First-principles data

crystal  symmetry  functional  result
Pb4TeSe3  Cmmm  r2SCAN+rVV10  nearest neighbours (Pb–Se) 3.05 Å; nearest neighbours (Pb–Te) 3.18 Å
monoclinic C13H8AuN3S2  #5  r2SCAN+rVV10  nearest neighbours (C–H) 1.08 Å; nearest neighbours (C–N) 1.17 Å; nearest neighbours (C–C) 1.38 Å; nearest neighbours (C–S) 1.61 Å; nearest neighbours (Au–C) 2.01 Å
monoclinic C10H10F2N6O6  #14  r2SCAN+rVV10  nearest neighbours (H–N) 1.01 Å; nearest neighbours (C–H) 1.08 Å; nearest neighbours (C–O) 1.22 Å; nearest neighbours (C–N) 1.31 Å; nearest neighbours (C–F) 1.34 Å
orthorhombic LaZnAl  #74  r2SCAN  nearest neighbours (Zn–Zn) 2.82 Å; nearest neighbours (Zn–Al) 2.84 Å; nearest neighbours (La–Al) 3.29 Å